Calculated properties

With SevenNet-0 (machine-learned potential), we obtain for NbMo3CN (Imm2) (remark: without LO-TO splitting) a top optical phonon of 557 cm⁻¹.
With r2SCAN+D3(BJ), we obtain for TiZr2S2Se4 (C2/m) (+1.5% biaxial strain in the (010) plane) (remark: without LO-TO splitting) a top optical phonon of 316 cm⁻¹.
With DFT-PBEsol, we obtain for HfZrGe2O8 (I-4m2) a bulk modulus of 209 GPa.
Calculations on Lu2ZnTiO6 (R-3) with DFT-PBEsol yield a hole mass (harmonic mean over directions) of 1.027 m_e, a shear modulus (Hill average) of 58.65 GPa, a Young's modulus (Hill average) of 153.4 GPa, an elastic constant C11 of 272.6 GPa and an elastic constant C12 of 149.4 GPa.
With DFT-PBEsol, we obtain for CsRbPb2I6 (Pmn21) a longitudinal speed of sound in a polycrystal of 2.015 km/s, a transverse speed of sound in a polycrystal of 1.086 km/s and an elastic Debye temperature of 103.2 K.
Calculations on tetragonal Zr$_{2}$N$_{2}$S (I4/mmm) with WC yield an energy of formation of -1.77 eV per atom.
With DFT-PBEsol, we obtain for monoclinic Ba$_{9}$TeSe$_{2}$ (C2/m) a longitudinal speed of sound in a polycrystal of 2.207 km/s, a transverse speed of sound in a polycrystal of 1.132 km/s and an elastic Debye temperature of 101.5 K.
Calculations on tetragonal Rb$_{2}$NaIrCl$_{6}$ (I4/m) with rMS-RPBEl yield a calculated smallest direct gap of 1.859 eV.
Calculations on TaCo2Ni (P4/mmm) (on the lattice of TaRh2Ni) with LDA (VWN) yield a density of states within about 0.2 eV of the Fermi level of 0.787 states/eV per atom, a mean Fermi velocity of 1.964 10⁵ m/s, a spin polarisation near the Fermi level of -65.41 % and a largest spin moment on one atom of 0.464 μB.
With DFT-r2SCAN, we obtain for monoclinic Sr$_{2}$MgB$_{2}$S$_{6}$ (C2/m) a mean distance from Sr to its 9 nearest neighbours of 3.209 Å.
With PBEsol+DMFT, we obtain for RuP4 (C2221) a largest lasting moment of a d shell in the paramagnet of 0.000 μB and a largest instantaneous moment of a d shell of 1.348 μB.
With DFT-HSE06, we obtain for tetragonal CdSnSe$_{2}$ (P4/mmm) (remark: without LO-TO splitting) a top optical phonon of 118 cm⁻¹.
With DFT-r2SCAN, we obtain for tetragonal Ga$_{2}$SbBi (P-4m2) a volume of 30.4 Å³ per atom.
With TM, we obtain for tetragonal SnSe (I4/mmm) (at p = 2 GPa) a density of states within about 0.2 eV of the Fermi level of 0.160 states/eV per atom and a mean Fermi velocity of 5.370 10⁵ m/s.
With vdW-DF-cx, we obtain for wolframite-type ScTaO$_{4}$ (P2/c) (ε_[010] = -1%, uniaxial) an energy relative to the unstrained cell of 0.530 meV/atom and a uniaxial stress, positive in tension of -1.497 GPa.
With revM06, we obtain for orthorhombic PbSnTe$_{2}$ (Pmmn) a calculated smallest direct gap of 2.133 eV.